Computed values

## Lu2CuGa8 intermetallic (P4/mmm, #123)
BLYP results
formation energy: -0.26 eV per atom

## magnesium cadmium zinc oxide (MgCdZnO3) (P-3m1, #164)
HSE06 results
computed band gap: 2.59 eV

## CuInO2 (P4mm)
PBEsol results
formation energy: -0.76 eV per atom

## ordered Si0.5Sn0.5 (P63mc, #186)
PBEsol results
lowest optical phonon at the zone centre (negative if imaginary): 44.61 cm⁻¹

## 1T-SnSSe, +1.5% (0001) biaxial strain
PBE+D3(BJ) results
lowest optical phonon at the zone centre (negative if imaginary): 141.7 cm⁻¹

## In2SeS (R3m), +1.5% uniaxial strain along [0001]
PET-OMat-S+D3(BJ) (machine-learned potential) results
energy relative to the unstrained cell: 0.524 meV/atom
uniaxial stress, positive in tension: 0.364 GPa

## copper iron carbide (CuFe7C2) (P4/mmm, #123), biaxially strained by -1.5% in the (001) plane, cell otherwise fixed
PBE results
computed band gap: 0.00 eV

## Ge (Ia-3, #206)
vdW-DF-cx results
remark: doubtful: it includes the strain energy of another functional's geometry
energy relative to the lonsdaleite structure: 93.36 meV/atom

## InBCO, sheet
PBE results
hole mass (harmonic mean over directions): 0.382 m_e

## Sn3SiO8 (C2/m), -1% biaxial strain in the (001) plane
r2SCAN results
volume: 10.8 Å³ per atom

## Sc2YAlO6 (P-6m2)
r2SCAN results
volume: 12.3 Å³ per atom

## MgPbSeTe (R3m, #160)
revPBE results
formation energy: -0.70 eV per atom